First-principles data

We ran PET-OMat-S (machine-learned potential) on AgBiS2 (P4/mmm) and found that its energy relative to the R-3m phase is 90.11 meV atom⁻¹.
When 4H-SiC (P63mc) is calculated with r2SCAN+rVV10 (remark: doubtful: it includes the strain energy of another functional's geometry), the energy relative to the R-3m phase is -726.2 meV atom⁻¹.
We ran DFT (r2SCAN) on HfSnO4 (P21/c) (remark: doubtful: it includes the strain energy of another functional's geometry) and found that its energy relative to the R-3m phase is -140.6 meV atom⁻¹.
We ran vdW-DF-cx on HfZrO4 (P21/c) (remark: doubtful: it includes the strain energy of another functional's geometry) and found that its energy relative to the R-3m phase is 16.47 meV atom⁻¹.
We ran GFN1-xTB (tight binding) on SiSn (Pm-3m) and found that its energy relative to the R-3m phase is -94.36 meV atom⁻¹.